{"formula": "amorphous gallium-zinc oxide (1:2 Ga:Zn)", "case": "O atom (neighbours Ga at 1.82 Å (which has 4 O), Ga at 1.89 Å (4 O), Zn at 2.00 Å (4 O)), defect-free quenched configuration #5", "xc": "r2SCAN meta-GGA", "remark": "not checked against measurements; a learned potential made the glass", "O 1s binding energy shift in the initial-state approximation, relative to the O mean in the pristine film [eV]": 0.18}
{"formula": "H-covered AlN(0001)", "case": "reaction InCH3(g) + H* → InH(CH3)* (insertion in a surface bond) at a surface Al atom, H on three top atoms in four, 1.00 nm² cell", "xc": "rev-vdW-DF2//r2SCAN+rVV10", "remark": "not checked against measurements", "pre-reaction adsorption energy, negative when bound [eV]": -2.38}
{"formula": "bilayer of SnSSe (Se-Sn-S from the bottom) on GaSe with its upper layer shifted 5/12 of the cell's long diagonal from AbbA AbC stacking", "case": "letters read from the bottom, capitals for anions, all layers strained to one lattice, AbbA BcA stacking at 1/3", "xc": "r2SCAN+rVV10", "remark": "not checked against measurements", "stacking energy relative to AbbA BcA [meV per unit cell]": 8.11, "distance from the top atomic plane of the lower layer to the bottom atomic plane of the upper layer [Å]": 3.322, "potential step (top vacuum minus bottom vacuum) [mV]": -350.0}
{"formula": "otherwise clean Si(111)-2×2 with adatoms", "case": "reaction F* + H* → HF(g) (recombinative desorption) at an adatom and the nearest rest atom (Si-F and Si-H), 1.54 nm² cell", "xc": "r2SCAN+rVV10", "ZPE correction to the barrier [eV]": -0.12, "change in the reaction energy on including ZPE, with the products fully separated [eV]": -0.05}